GaMnRh2 (P4/mmm); DFT (PBEsol); density: 10.29 g/cm³; mean distance to the nearest neighbour: 2.588 Å; lattice constant a: 4.203 Å; lattice constant c: 3.020 Å; mean distance from the Ga site to its 8 nearest neighbours: 2.588 Å
Pd3Se7TaTe (Pm), ε_[001] = -1.2%, uniaxial; HSE06+D3(BJ); density of states within about 0.4 eV of the Fermi level: 0.297 states/eV per atom; energy relative to the unstrained cell: 0.754 meV/atom; uniaxial stress, positive in tension: -0.999 GPa
Mo5Ti (Cmmm), keeping the HfMo5 lattice; HSEsol+SOC; density of states within about 0.2 eV of the Fermi level: 0.394 states/eV per atom
GeO6V2 (C2/m), spins antiparallel between neighbouring (010) planes; r2SCAN meta-GGA; net magnetic moment: 0.00 μB per atom